First-principles data

Q: What does r2SCAN meta-GGA give for an antimony-for-tin substitution in VSnS4 (space group P2/m) (1 in 4) (remark: not the ground state; doubtful: it includes the strain energy of another functional's geometry)?
A: The ΔE_sub is 0.26 eV.

Task: estimate the DFT (PBE) result for a neutral Al vacancy (site 3 of 6) in Al3AsSb2 (space group P3m1) (48-atom cell) (remark: doubtful: the moment doesn't fit the electron count, so bands are partly filled on this k-mesh).
Answer: M_tot per cell 0.778 μ_B and max. atomic spin moment ms 0.166 μ_B

Task: estimate the DFT (PBE) result for Hf3Nb5C5N3 (space group Amm2).
Answer: formation energy per atom -1.01 eV/atom

Q: What does HSE06@PBE give for the ordered In0.5Ga0.25Al0.25N(010) surface (space group Cm) (6.7 Å film)?
A: The theoretical electronic band gap is 1.92 eV.

Task: estimate the PET-OMat-S (machine-learned potential) result for Be3ZnS2Se2 (space group R3m) (remark: without LO-TO splitting).
Answer: highest Γ-point phonon frequency 593 cm-1

Task: estimate the HSE06 hybrid DFT result for a free-standing 2D crystal of HfSn2S3Se3.
Answer: theoretical electronic band gap 1.31 eV

Task: estimate the r2SCAN meta-GGA result for Pt substituting for Cu in Cu2InGaO4 (space group P-3m1) (1 in 8).
Answer: M_tot per cell 1 μ_B and max. atomic spin moment ms 0.202 μ_B

Task: estimate the r2SCAN meta-GGA result for a free-standing 2D crystal of ScInSe3 (space group P3m1) (1 layer).
Answer: theoretical electronic band gap 1.18 eV

Q: What does DFT-LDA give for the (11-20) surface of Ge2STe (space group R3m) (6.0 Å film)?
A: The E_vac − E_CBM is 4.33 eV.

Q: What does WC give for the Ta2WRu(110) surface (space group P4/mmm) (9.0 Å film) (remark: doubtful: it includes the strain energy of another functional's geometry)?
A: The surface energy is 3.18 J m⁻².

Task: estimate the DFT (PBE) result for OsRuAl4 (space group C2/m).
Answer: theoretical occupied-unoccupied gap 0.041 eV

Q: What does rVV10 give for a neutral vacant tellurium site (site 1 of 4) in ordered W0.25Mo0.75Te2 (space group P-6m2) (36-atom cell)?
A: The M_tot per cell is 2 μ_B and the max. atomic spin moment ms is 0.538 μ_B.

Task: estimate the DFT (PBEsol) result for the zinc blende mercuric telluride(110) surface (9.2 Å film).
Answer: surface energy 0.18 J m⁻²

Task: estimate the rev-vdW-DF2 result for a free-standing 2D crystal of ordered MoS0.25Se1.75 (space group Cm) (2 layers) (remark: doubtful).
Answer: E_vac − E_CBM 4.07 eV

Q: What does SCAN give for a film with its surfaces parallel to the (100) planes of gallia (about 12 Å thick, with Al for the outermost Ga)?
A: The VBM depth below vacuum is 7.10 eV.

Q: What does DFT (PBE) give for Li3PSeS3 (space group Cm) (remark: doubtful)?
A: The electron effective mass is 1.18 m0.

Q: What does DFT-LDA give for the (100) surface of LaAlO3 (space group I4/mcm) (10.8 Å film)?
A: The theoretical minimum direct band gap is 3.499 eV.
When bulk LaAlO3 (perovskite, R-3c) is measured, the band gap is 5.6 eV.

Q: What does MACE-MPA-0 (machine-learned potential) give for a neutral cerium-on-zirconium antisite in Ce2ZrS6 (space group P-3m1) (36-atom cell, from the pure elements)?
A: The formation energy E_f is -1.24 eV.

Task: estimate the WC result for the AgAuS(100) surface (space group Cmcm) (6.7 Å film).
Answer: E_vac − E_CBM 4.11 eV

Q: What does WC give for the ordered InP0.2As0.8(11-20) surface (space group R3m) (6.4 Å film)?
A: The E_vac − E_CBM is 4.43 eV.

Q: What does PBE+D3(BJ) give for CuSnO2 (space group P4mm)?
A: The mean density of states in a window of roughly ±0.2 eV centred on EF is 0.434 states/eV per atom and the Fermi velocity averaged over the Fermi surface is 3.304 10⁵ m/s.

Q: What does PET-MAD-S 1.6 (machine-learned potential) give for ordered Si0.875Ge0.125 (space group P-43m)?
A: The cell volume per atom is 20.5 Å³/atom.

Task: estimate the DFT-LDA result for Fe4Co (space group C2/m) (remark: doubtful).
Answer: mean density of states in a window of roughly ±0.2 eV centred on EF 1.593 states/eV per atom

Task: estimate the MACE-MPA-0 (machine-learned potential) result for the indium sesquioxide(001) surface (space group C2/m) (19.8 Å film).
Answer: surface energy 0.77 J m⁻²

Q: What does r²SCAN+rVV10 give for a neutral vacant aluminum site in In2AlPAs2 (space group Cm) (30-atom cell, from the pure elements) (remark: doubtful)?
A: The formation energy E_f is 4.58 eV.

Task: estimate the DFT (PBEsol) result for CoZrP2 (space group P4/nmm).
Answer: mean density of states in a window of roughly ±0.4 eV centred on EF 0.623 states/eV per atom

Q: What does DFT (PBEsol) give for a vanadium-for-tantalum substitution (3-fold site) in Ta2Nb2C3 (space group R3m) (1 in 8)?
A: The mean density of states in a window of roughly ±0.4 eV centred on EF is 0.384 states/eV per atom.

Task: estimate the PBE+D3(BJ) result for β-InSe (space group P63/mmc).
Answer: cell volume per atom 29.5 Å³/atom

Task: estimate the r2SCAN meta-GGA result for Cd4HgZnSe3Te3 (space group Cm).
Answer: mean bond length at the Cd site for 4-fold coordination 2.745 Å and mean bond length at the Hg site for 4-fold coordination 2.736 Å

Task: estimate the DFT (PBE) result for a neutral O vacancy in Ge2N2O (space group Cm) (30-atom cell).
Answer: theoretical largest Eg near the Fermi energy 2.383 eV and theoretical occupied-unoccupied gap 2.383 eV

Task: estimate the PET-OMAD-S (machine-learned potential) result for the ordered Cd0.5Zn0.5Se(11-20) surface (space group R3m) (4.1 Å film).
Answer: surface energy 0.28 J m⁻²

Task: estimate the PET-OMat-S (machine-learned potential) result for the HfAl(11-20) surface (space group P-6m2) (7.7 Å film).
Answer: surface energy 1.41 J m⁻²